Calculated properties

Task: estimate the r²SCAN+rVV10 result for antipolar orthorhombic Pbca HfO2 with cation fractions of 6.25% lanthanum and 6.25% vanadium (relaxed lattice parameters and positions (zero stress), one Hf28La2V2O64 SQS, no configurational averaging) (remark: not checked against measurements).
Answer: calculated bandgap (counting any defect levels) 1.78 eV

Task: estimate the binary-encounter-Bethe (BEB) theory on G0W0 levels//ωB97X-D3(BJ) result for gaseous InMe2(NiPr2) (name: (diisopropylamido)dimethylindium) (remark: this method missed its lab check).
Answer: σ_max (total electron-impact ionization) 32.0 Å²

Task: estimate the DFT-HSE06 result for the Sr–Sn complex (SrHf–SnHf) in m-HfO2 (charge -1, spin 1/2, about C1 symmetry, nucleus: Sn with 6 O at 1.99 to 2.14 Å, part of the defect, 2.78 Å from the atom with the most spin) (remark: this charge is never the stable one).
Answer: Voronoi atomic spin population ρ -0.006 electrons, net s-electron spin within the atom's projector augmented-wave sphere -0.003 electrons, p-orbital spin population in the atom's PAW sphere -0.005 electrons, integrated d spin density inside the atomic PAW sphere -0.001 electrons and f-electron spin density integrated over the atomic PAW sphere 0.001 electrons

Task: estimate the DFT-r2SCAN result for GaAlAs2 (P-4m2) with Si on 3.12% of the Al sites (3.4×10²⁰ cm⁻³) (ordered alloy, periodic array of neutral dopants, at the undoped r2SCAN lattice, no spin-orbit coupling) (remark: the same calculation in HSE06 missed its lab check; the sampled k-points may miss some valleys).
Answer: E_F − E_V 1.780 eV, blue shift of the absorption edge 0.287 eV, optical (conductivity) effective mass of electrons 0.278 m_0 and unscreened plasma energy ħω_p 1.30 eV